Simulation summary

r²SCAN run on monoclinic MgVAsO₆ [Cm] finished: formation energy per atom = -2.2 eV/atom